Formula; Space group; System; Functional; Remark; Result
NaSO2(001) surface; P2/c; 5.8 Å slab; DFT (PBEsol); -; conduction band minimum below the vacuum level 1.64 eV
Cs3Rb2I5(100) surface; C2/m; 7.6 Å slab; DFT-LDA; doubtful: it includes the strain energy of another functional's geometry; specific surface energy 0.27 J/m2